Zr impurity in the Σ5 (001) twist GB of fcc Cu, substituting on the most open Cu site, one solute atom per 0.64 nm² by r2SCAN (remark: this method missed its lab check) => ΔE_seg (bulk Cu substitutional reference, negative = exothermic segregation) -0.85 eV